N on O's site in amorphous In-Ga-Zn oxide (In:Ga:Zn = 4:1:1), Fermi level at the conduction band minimum, against ½N2 and ½O2 by DFT (r2SCAN) (remark: a learned potential made the glass; not checked against measurements, and a related check on crystals missed; a single hole may be bound too weakly) -> standard deviation over sites of the formation energy (charge 0) 0.18 eV
gaseous ZrCl4(SMe2), name: tetrachloro(dimethyl sulfide)zirconium by B2GP-PLYP-D3(BJ)//ωB97X-D3(BJ) (remark: not checked against measurements) -> vertical ionization energy 9.93 eV, adiabatic ionization energy (the cation is in loosely held pieces) 9.01 eV, vertical electron affinity 0.81 eV, adiabatic electron affinity 1.24 eV, anion vertical detachment energy 1.59 eV
Ce-doped tetragonal ZrO$_{2}$ (P42/nmc) with 12.5% of the cation sites substituted, ε$_{xx}$ = ε$_{yy}$ = -2% referred to the polar phase's (111) plane, this phase's own lowest-energy orientation, one SQS realization, Zr$_{28}$Ce$_{4}$O$_{64}$ by r²SCAN+rVV10 -> volume per cation site 34.14 Å³, mean in-plane stress (positive if tensile) -3.0 GPa
the reaction Si2H6* → SiH3SiH2* + H* on Si-terminated TaSi2(10-12) by RPBE//rev-vdW-DF2 (remark: it probably has a faster way to split; the saddle is mainly another motion than the bond's breaking; further bonds break past the saddle) -> energy of the transition state relative to the gas-phase reactant -0.28 eV
gas-phase dissociative ionization e⁻ + Si(OH)3(OMe) → Si(OH)2(OMe)⁺ + OH + 2 e⁻ by r²SCAN-D4//ωB97X-D3(BJ) (remark: not checked against measurements) -> thermochemical threshold energy at 0 K 12.22 eV
a-InGaZnO$_{4}$ cooled at a rate of 3 × 10¹² K/s, O atom (neighbours Ga at 1.80 Å (which has 4 O), Zn at 1.94 Å (4 O), Zn at 1.95 Å (4 O)), quenched structure 1, no defects by HSE06 ΔSCF on r²SCAN geometries (remark: not checked against measurements; a learned potential made the glass) -> core-level O 1s binding-energy shift (relative to its element's mean in the defect-free film) -0.34 eV
bare Rh(111), F atom (bonded to C; one of 3 alike) of intact adsorbed CF3, coverage 1.01 per nm² by r²SCAN ΔSCF on r²SCAN+rVV10 geometries (remark: not checked against measurements) -> core-level F 1s binding-energy shift (relative to F bonded to H in gaseous HF, after adding the adsorbate-free surface's work function) -3.44 eV, initial-state part of the F 1s shift (relative to F bonded to H in gaseous HF, after adding the adsorbate-free surface's work function) 0.80 eV, final-state (screening) part of the F 1s shift (relative to F bonded to H in gaseous HF, after adding the adsorbate-free surface's work function) -4.24 eV
amorphous SiO$_{2}$ with a surface Si-CH$_{3}$ density of 4.1 nm⁻², etch step (*O)3Si(CH3) + HF(g) + NH3(g) → (*O)3SiF + CH4(g) + NH3(g) (HF replacing CH3, with NH3 as the proton's relay), reacting Si initially has nearest neighbors O at 1.61, 1.64 and 1.66 Å and C at 1.84 Å and loses its bond to the one at 1.84 Å, 1.45 nm² cell by rev-vdW-DF2//r²SCAN+rVV10 (remark: r2SCAN+rVV10 missed its lab check on barriers; a higher saddle may lie on the way; may include the release of crowding strain; one patch of a glass that a learned potential made; one site of one small amorphous model; the saddle covers only a later part of the step) -> activation barrier (from the adsorbed state) 1.72 eV, transition-state energy (relative to the separated reactants) 0.59 eV
uncovered (0001) face of cobalt, Cl atom (bonded to 3 Co of the surface) of reacted SiMe3Cl (split into C2H6Si (on Co), CH3 (on Co) and Cl (on Co)), adsorption density 1.19 nm⁻² by r²SCAN ΔSCF on r²SCAN+rVV10 geometries (remark: its lab check passed, but had no case like this; other products may be lower) -> core-level Cl 2p3/2 binding energy (from the Fermi level, calibrated to one measured line) 198.74 eV
gaseous Ta(SiMe3)F4, name: tetrafluoro(trimethylsilyl)tantalum by ωB97X-D3(BJ) -> zero-point energy 3.295 eV
clean Cu(100) single-crystal surface, ordered monolayer of the carboxylic acid C9H18O2 (R-COOH → RCOO* + ½ H2, R = octyl), molecules packed at 3.94 per nm², 1 to a cell by rev-vdW-DF2 (remark: this kind of calculation missed its lab check; such tilts were far too large) -> tilt of the tails from the surface normal 49 degrees
amorphous indium gallium zinc oxide with an atomic ratio of In:Ga:Zn = 3:1:1, In atom (neighbours O at 2.05, 2.08, 2.11, 2.19 and 2.33 Å; nearest metal In at 3.17 Å; 2.08 Å from the defect) at an O vacancy (charge +2; the missing O was bonded to 1 In and 2 Ga; nearest metals Ga at 2.0 Å, In at 2.1 Å, Ga at 2.3 Å, Zn at 2.7 Å and In at 3.4 Å) by LAK on r²SCAN geometries (remark: such values missed their lab check, which had only other elements; a learned potential made the glass; the sign means little, as η is near 1) -> quadrupole coupling C_Q of ¹¹⁵In -271 MHz, field-gradient asymmetry η 0.93
a (110) superlattice of rock-salt SrO and BaO, 2 and 2 cation planes in turn, stress-free, space group Pmmn by DFT (LDA) (remark: not checked against measurements) -> calculated band gap 1.9 eV
monoclinic hafnium dioxide, substitutional Mo on the Hf site (Mo$_\text{Hf}$), charge -1, spin 3/2, about C1 symmetry, nucleus: Hf with 7 O at 2.03 to 2.24 Å, 3.35 Å from the atom with the most spin by DD-PBE0 on HSE06 geometries -> net spin on the atom (in its Voronoi cell) 0.008 electrons
V_O + 2 H near the a-HfO$_{2}$/a-In$_{3}$GaZn$_{2}$O$_{8}$ interface, 6.4 Å from interface 1 on the amorphous In$_{3}$GaZn$_{2}$O$_{8}$ side by DFT (r2SCAN) (remark: one site in one model; one charge is only metastable; the glass itself may hold the carrier; the passivant doesn't stay bonded at the defect; the same calculation in HSE06 missed its lab check) -> transition level above valence band of amorphous In3GaZn2O8 (+4/+2) 1.57 eV
monolayer SnS$_{2}$ on monolayer ZrS$_{2}$ (parallel, AbC BcA stacking), sites labeled bottom to top, uppercase for anions and lowercase for cations, strained to the same lattice parameter by DFT (LDA) (remark: not checked against measurements) -> valence band maximum relative to the vacuum above -6.586 eV, conduction band minimum relative to the vacuum above -5.712 eV